With r2SCAN, with independent particles, we obtain for Ru3Ag2Te7 in Pmn21, no. 31 (gap: HSE06, wavelength: 438, period: 120, width: 36, height: 180) a film n at 438 nm of 3.97 and an extinction coefficient k of the film at 438 nm of 2.56.